First-principles data

rhombohedral B1 In1 P2 (space group R3m), (11-20) facet, 3.6 Å film / DFT-PBE / computed bandgap: 1.2 eV
CoRuAl2 (space group P4/mmm) / PW91 / computed bandgap: 0.0 eV